Calculations on F_i in copper (Cu) (Fm-3m, No. 225) (under 1 bar each of HF and H2, if no compound forms) with r²SCAN (remark: not checked against measurements) yield a base-10 logarithm of the solid solubility of fluorine at 100 °C in atoms per matrix atom of -44.2, a base-10 logarithm of the solid solubility of fluorine at 400 °C in atoms per matrix atom of -26.4 and a base-10 logarithm of the solid solubility of fluorine at 800 °C in atoms per matrix atom of -18.1.
With r2SCAN+rVV10 on rescaled r2SCAN geometries, we obtain for the F–vacancy complex in rhodium (Rh) (Fm-3m, No. 225) (vacancies in equilibrium, under 1 bar of F2, if no compound forms) (remark: not checked against measurements) a base-10 logarithm of the solid solubility of fluorine at 100 °C in atoms per matrix atom of -15.7, a base-10 logarithm of the solid solubility of fluorine at 400 °C in atoms per matrix atom of -9.6 and a base-10 logarithm of the solid solubility of fluorine at 800 °C in atoms per matrix atom of -6.8.
Calculations on F_i in tungsten mononitride (WN) (Pm-3m, No. 221) (F takes a site of N and pushes that atom out, under 1 bar of F2, if no compound forms) with RPBE on rescaled r2SCAN geometries (remark: not checked against measurements; the lowest interstitial has a host atom off its site, which may take a high barrier to reach; in the undisturbed crystal it would dissolve less, bind to vacancies much more strongly and perhaps move faster; beyond the dilute limit, so only a formal value) yield a base-10 logarithm of the solid solubility of fluorine at 100 °C in atoms per matrix atom of 0.2 and a base-10 logarithm of the solid solubility of fluorine at 400 °C in atoms per matrix atom of -1.7.
Calculations on F_i in copper dialuminide (CuAl2) (I4/mcm, No. 140) (under 1 bar each of HF and H2, if no compound forms) with r²SCAN (remark: not checked against measurements; beyond the dilute limit, so only a formal value) yield a base-10 logarithm of the solid solubility of fluorine at 100 °C in atoms per matrix atom of 0.5 and a base-10 logarithm of the solid solubility of fluorine at 400 °C in atoms per matrix atom of -1.9.
With r2SCAN+rVV10 on rescaled r2SCAN geometries, we obtain for interstitial F in W (Im-3m) (under 1 bar of F2, if no compound forms) (remark: not checked against measurements) a base-10 logarithm of the solid solubility of fluorine at 100 °C in atoms per matrix atom of -42.9, a base-10 logarithm of the solid solubility of fluorine at 400 °C in atoms per matrix atom of -25.6 and a base-10 logarithm of the solid solubility of fluorine at 800 °C in atoms per matrix atom of -17.5.
With PBEsol on rescaled r2SCAN geometries, we obtain for F_i in dinickel silicide (Ni2Si) (Pnma, No. 62) (under 1 bar of F2, if no compound forms) (remark: not checked against measurements) a base-10 logarithm of the solid solubility of fluorine at 100 °C in atoms per matrix atom of -22.3, a base-10 logarithm of the solid solubility of fluorine at 400 °C in atoms per matrix atom of -14.3 and a base-10 logarithm of the solid solubility of fluorine at 800 °C in atoms per matrix atom of -10.6.
With r2SCAN+rVV10 on rescaled r2SCAN geometries, we obtain for F trapped at a vacancy in Al (Fm-3m) (vacancies in equilibrium, under 1 bar each of HF and H2, if no compound forms) (remark: not checked against measurements) a base-10 logarithm of the solid solubility of fluorine at 100 °C in atoms per matrix atom of -7.3, a base-10 logarithm of the solid solubility of fluorine at 400 °C in atoms per matrix atom of -5.6 and a base-10 logarithm of the solid solubility of fluorine at 800 °C in atoms per matrix atom of -4.7.
Calculations on F_i in trinickel aluminide (Ni3Al) (Pm-3m, No. 221) (under 1 bar of F2, if no compound forms) with r2SCAN+rVV10 on rescaled r2SCAN geometries (remark: not checked against measurements; run without spin, though r2SCAN would give the crystal moments) yield a base-10 logarithm of the solid solubility of fluorine at 100 °C in atoms per matrix atom of -14.6, a base-10 logarithm of the solid solubility of fluorine at 400 °C in atoms per matrix atom of -10.0 and a base-10 logarithm of the solid solubility of fluorine at 800 °C in atoms per matrix atom of -7.8.
With r2SCAN+rVV10 on rescaled r2SCAN geometries, we obtain for F_i in titanium aluminide (TiAl) (P4/mmm, No. 123) (under 1 bar each of HF and H2, if no compound forms) (remark: not checked against measurements; run without spin, though r2SCAN would give the crystal moments) a base-10 logarithm of the solid solubility of fluorine at 100 °C in atoms per matrix atom of -13.0, a base-10 logarithm of the solid solubility of fluorine at 400 °C in atoms per matrix atom of -9.3 and a base-10 logarithm of the solid solubility of fluorine at 800 °C in atoms per matrix atom of -7.5.
Calculations on F_i in rhodium aluminide (RhAl) (Pm-3m, No. 221) (under 1 bar each of HF and H2, if no compound forms) with PBEsol on rescaled r2SCAN geometries (remark: not checked against measurements) yield a base-10 logarithm of the solid solubility of fluorine at 100 °C in atoms per matrix atom of -56.1, a base-10 logarithm of the solid solubility of fluorine at 400 °C in atoms per matrix atom of -33.1 and a base-10 logarithm of the solid solubility of fluorine at 800 °C in atoms per matrix atom of -22.3.
With r2SCAN+rVV10 on rescaled r2SCAN geometries, we obtain for the F–vacancy complex in silver (Ag) (Fm-3m, No. 225) (vacancies in equilibrium, under 1 bar of F2, if no compound forms) (remark: not checked against measurements; it has a very soft mode at the vacancy, so its vibrations are rough; beyond the dilute limit, so only a formal value) a base-10 logarithm of the solid solubility of fluorine at 100 °C in atoms per matrix atom of 21.8, a base-10 logarithm of the solid solubility of fluorine at 400 °C in atoms per matrix atom of 11.4 and a base-10 logarithm of the solid solubility of fluorine at 800 °C in atoms per matrix atom of 6.7.
With r²SCAN, we obtain for F_i in ditantalum nitride (Ta2N) (P-31m, No. 162) (under 1 bar of F2, if no compound forms) (remark: not checked against measurements; beyond the dilute limit, so only a formal value) a base-10 logarithm of the solid solubility of fluorine at 100 °C in atoms per matrix atom of 0.5 and a base-10 logarithm of the solid solubility of fluorine at 400 °C in atoms per matrix atom of -1.9.
Calculations on F_i in trimolybdenum silicide (Mo3Si) (Pm-3n, No. 223) (under 1 bar each of HF and H2, if no compound forms) with r2SCAN+rVV10 on rescaled r2SCAN geometries (remark: not checked against measurements) yield a base-10 logarithm of the solid solubility of fluorine at 100 °C in atoms per matrix atom of -67.6, a base-10 logarithm of the solid solubility of fluorine at 400 °C in atoms per matrix atom of -39.4 and a base-10 logarithm of the solid solubility of fluorine at 800 °C in atoms per matrix atom of -26.1.
With r²SCAN, we obtain for F_i in palladium silicide (Pd2Si) (P-62m, No. 189) (under 1 bar of F2, if no compound forms) (remark: not checked against measurements; beyond the dilute limit, so only a formal value) a base-10 logarithm of the solid solubility of fluorine at 100 °C in atoms per matrix atom of 13.0, a base-10 logarithm of the solid solubility of fluorine at 400 °C in atoms per matrix atom of 5.3 and a base-10 logarithm of the solid solubility of fluorine at 800 °C in atoms per matrix atom of 1.8.
Calculations on F_i in AlMo3 (Pm-3n, No. 223) (under 1 bar of F2, if no compound forms) with PBEsol on rescaled r2SCAN geometries (remark: not checked against measurements) yield a base-10 logarithm of the solid solubility of fluorine at 100 °C in atoms per matrix atom of -22.6, a base-10 logarithm of the solid solubility of fluorine at 400 °C in atoms per matrix atom of -14.3 and a base-10 logarithm of the solid solubility of fluorine at 800 °C in atoms per matrix atom of -10.4.
Calculations on F_i in titanium disilicide (TiSi2) (Fddd, No. 70) (under 1 bar each of HF and H2, if no compound forms) with PBEsol on rescaled r2SCAN geometries (remark: not checked against measurements) yield a base-10 logarithm of the solid solubility of fluorine at 100 °C in atoms per matrix atom of -42.9, a base-10 logarithm of the solid solubility of fluorine at 400 °C in atoms per matrix atom of -25.7 and a base-10 logarithm of the solid solubility of fluorine at 800 °C in atoms per matrix atom of -17.6.
Calculations on the F–vacancy complex in tantalum (Ta) (Im-3m, No. 229) (vacancies in equilibrium, under 1 bar each of HF and H2, if no compound forms) with r²SCAN (remark: not checked against measurements) yield a base-10 logarithm of the solid solubility of fluorine at 100 °C in atoms per matrix atom of -31.9, a base-10 logarithm of the solid solubility of fluorine at 400 °C in atoms per matrix atom of -19.2 and a base-10 logarithm of the solid solubility of fluorine at 800 °C in atoms per matrix atom of -13.3.
Calculations on F trapped at a vacancy in Ir (Fm-3m) (vacancies in equilibrium, under 1 bar of F2, if no compound forms) with r²SCAN (remark: not checked against measurements) yield a base-10 logarithm of the solid solubility of fluorine at 100 °C in atoms per matrix atom of -26.4, a base-10 logarithm of the solid solubility of fluorine at 400 °C in atoms per matrix atom of -15.9 and a base-10 logarithm of the solid solubility of fluorine at 800 °C in atoms per matrix atom of -10.9.
With r2SCAN+rVV10 on rescaled r2SCAN geometries, we obtain for interstitial F in ScAl (Pm-3m) (under 1 bar each of HF and H2, if no compound forms) (remark: not checked against measurements; beyond the dilute limit, so only a formal value) a base-10 logarithm of the solid solubility of fluorine at 100 °C in atoms per matrix atom of 2.4, a base-10 logarithm of the solid solubility of fluorine at 400 °C in atoms per matrix atom of -0.4 and a base-10 logarithm of the solid solubility of fluorine at 800 °C in atoms per matrix atom of -1.5.
Calculations on F_i in AlTiN2 (I41/amd, No. 141) (F takes a site of N and pushes that atom out, under 1 bar of F2, if no compound forms) with RPBE on rescaled r2SCAN geometries (remark: not checked against measurements) yield a base-10 logarithm of the solid solubility of fluorine at 100 °C in atoms per matrix atom of -31.2, a base-10 logarithm of the solid solubility of fluorine at 400 °C in atoms per matrix atom of -19.2 and a base-10 logarithm of the solid solubility of fluorine at 800 °C in atoms per matrix atom of -13.6.
Calculations on F_i in ruthenium aluminide (RuAl) (Pm-3m, No. 221) (under 1 bar each of HF and H2, if no compound forms) with RPBE on rescaled r2SCAN geometries (remark: not checked against measurements) yield a base-10 logarithm of the solid solubility of fluorine at 100 °C in atoms per matrix atom of -57.9, a base-10 logarithm of the solid solubility of fluorine at 400 °C in atoms per matrix atom of -33.8 and a base-10 logarithm of the solid solubility of fluorine at 800 °C in atoms per matrix atom of -22.5.
With r²SCAN, we obtain for F_i in zirconium nitride (ZrN) (Fm-3m, No. 225) (under 1 bar of F2, if no compound forms) (remark: not checked against measurements) a base-10 logarithm of the solid solubility of fluorine at 100 °C in atoms per matrix atom of -2.0, a base-10 logarithm of the solid solubility of fluorine at 400 °C in atoms per matrix atom of -3.3 and a base-10 logarithm of the solid solubility of fluorine at 800 °C in atoms per matrix atom of -3.8.
With RPBE on rescaled r2SCAN geometries, we obtain for interstitial F in Ti (P63/mmc) (under 1 bar each of HF and H2, if no compound forms) (remark: not checked against measurements; beyond the dilute limit, so only a formal value) a base-10 logarithm of the solid solubility of fluorine at 100 °C in atoms per matrix atom of 1.0 and a base-10 logarithm of the solid solubility of fluorine at 400 °C in atoms per matrix atom of -1.5.
With r2SCAN+rVV10 on rescaled r2SCAN geometries, we obtain for F_i in hafnium nitride (HfN) (Fm-3m, No. 225) (under 1 bar of F2, if no compound forms) (remark: not checked against measurements) a base-10 logarithm of the solid solubility of fluorine at 100 °C in atoms per matrix atom of -5.4, a base-10 logarithm of the solid solubility of fluorine at 400 °C in atoms per matrix atom of -5.2 and a base-10 logarithm of the solid solubility of fluorine at 800 °C in atoms per matrix atom of -5.0.
With PBEsol on rescaled r2SCAN geometries, we obtain for F_i in titanium trialuminide (TiAl3) (I4/mmm, No. 139) (under 1 bar of F2, if no compound forms) (remark: not checked against measurements; beyond the dilute limit, so only a formal value) a base-10 logarithm of the solid solubility of fluorine at 100 °C in atoms per matrix atom of 13.2, a base-10 logarithm of the solid solubility of fluorine at 400 °C in atoms per matrix atom of 5.6 and a base-10 logarithm of the solid solubility of fluorine at 800 °C in atoms per matrix atom of 2.1.
Calculations on F_i in cobalt aluminide (CoAl) (Pm-3m, No. 221) (under 1 bar each of HF and H2, if no compound forms) with r2SCAN+rVV10 on rescaled r2SCAN geometries (remark: not checked against measurements; run without spin, though r2SCAN would give the crystal moments) yield a base-10 logarithm of the solid solubility of fluorine at 100 °C in atoms per matrix atom of -60.1, a base-10 logarithm of the solid solubility of fluorine at 400 °C in atoms per matrix atom of -35.1 and a base-10 logarithm of the solid solubility of fluorine at 800 °C in atoms per matrix atom of -23.4.